{"compound": "bare monoclinic-phase HfO2 (001) substrate", "system": "surface Hf atom (bonded to 4 O, and to S of the adsorbate; 0.8 Å below the adsorbate-free surface's top heavy atom) beside reacted H2S (split into SH (on Hf) and H (on O)), coverage 0.95 per nm²", "method": "PBEsol ΔSCF on r²SCAN+rVV10 geometries", "remark": "its lab check passed, but had no case like this; the surface is metastable, as it has a lower form; other products may be lower; less sure for a transition metal in a compound", "Hf 4f7/2 BE shift from the substrate signal [eV]": -0.18}